- Ag1 Ge2 Pd1 Sr1 [#119], indium on the palladium site ($\mathrm{In_{Pd}}$), 1 in 5: HSE12 density of states within about 0.4 eV of the Fermi level 0.303 states/eV per atom
- cubic perovskite BaMoO$_3$, cerium on the barium site ($\mathrm{Ce_{Ba}}$), 25% Ce: PBEsol+U (remark: doubtful: the run may have ended in a false, metastable or unconverged electronic or spin state) density of states within about 0.4 eV of the Fermi level 0.665 states/eV per atom, spin polarisation near the Fermi level 33.66 %
- C5 Si2 Ti1 W2 [#160]: DFT-r2SCAN density of states within about 0.4 eV of the Fermi level 0.362 states/eV per atom
- Ti2NbMn3 [P4/mmm]: DFT-r2SCAN (remark: doubtful) density of states within about 0.4 eV of the Fermi level 0.689 states/eV per atom, spin polarisation near the Fermi level -49.14 %, largest spin moment on one atom 2.907 μB